Calculated properties

- Ca3Ir3Zn (space group Cmcm): r²SCAN average net Bader charge per Ca atom 1.36 e, average net Bader charge per Ir atom -1.39 e, average net Bader charge per Zn atom 0.10 e
- Ga2PtY (space group Cmcm): r²SCAN average net Bader charge per Y atom 1.72 e, average net Bader charge per Pt atom -1.68 e, average net Bader charge per Ga atom -0.02 e
- double perovskite AgCs2AsBr6: r2SCAN+rVV10 average net Bader charge per Cs atom 0.86 e, average net Bader charge per Ag atom 0.56 e, average net Bader charge per As atom 1.01 e, average net Bader charge per Br atom -0.55 e
- Sb2TeS2 (space group C2/m): r2SCAN+rVV10 average net Bader charge per Sb atom 1.00 e, average net Bader charge per Te atom -0.43 e, average net Bader charge per S atom -0.78 e
- Ta2La2SrN6 (space group I4/mmm): r²SCAN average net Bader charge per Sr atom 1.52 e, average net Bader charge per La atom 1.90 e, average net Bader charge per Ta atom 2.43 e, average net Bader charge per N atom -1.70 e
- V4CoCuO12 (space group P1): r2SCAN+U average net Bader charge per Cu atom 1.34 e, average net Bader charge per Co atom 1.52 e, average net Bader charge per V atom 2.31 e, average net Bader charge per O atom -1.01 e
- Bi3Sn2Ba (space group Pmmn): r2SCAN+rVV10 average net Bader charge per Ba atom 1.18 e, average net Bader charge per Sn atom -0.06 e, average net Bader charge per Bi atom -0.35 e
- Sr5Si2As6 (space group Pbam): r2SCAN+rVV10 average net Bader charge per Sr atom 1.41 e, average net Bader charge per Si atom 0.80 e, average net Bader charge per As atom -1.45 e
- C24H20O10S2 (space group P-1): r2SCAN+rVV10 average net Bader charge per C atom 0.09 e, average net Bader charge per H atom 0.21 e, average net Bader charge per O atom -1.33 e, average net Bader charge per S atom 3.40 e
- Ru3Ta2Y (space group P4/mmm): r²SCAN average net Bader charge per Y atom 1.50 e, average net Bader charge per Ta atom 1.31 e, average net Bader charge per Ru atom -1.37 e
- Ga3CuIr4La2 (space group P-4m2): r²SCAN average net Bader charge per La atom 1.67 e, average net Bader charge per Ir atom -1.18 e, average net Bader charge per Cu atom 0.06 e, average net Bader charge per Ga atom 0.44 e
- ScBeCsTe3 (space group Cmcm): r2SCAN+rVV10 average net Bader charge per Cs atom 0.78 e, average net Bader charge per Be atom 1.53 e, average net Bader charge per Sc atom 1.71 e, average net Bader charge per Te atom -1.34 e
- CuHgI2 (space group P2/m): r2SCAN+rVV10 average net Bader charge per Cu atom 0.38 e, average net Bader charge per Hg atom 0.29 e, average net Bader charge per I atom -0.33 e
- Ti5Mo4In (space group P4/mmm): r²SCAN average net Bader charge per Ti atom 1.08 e, average net Bader charge per Mo atom -1.14 e, average net Bader charge per In atom -0.82 e
- AgPt2Mg3Y3 (space group P-62m): r²SCAN average net Bader charge per Y atom 1.63 e, average net Bader charge per Mg atom 1.36 e, average net Bader charge per Pt atom -2.97 e, average net Bader charge per Ag atom -3.01 e
- MgZnGe (space group P4/nmm): r²SCAN average net Bader charge per Mg atom 1.59 e, average net Bader charge per Zn atom 0.06 e, average net Bader charge per Ge atom -1.64 e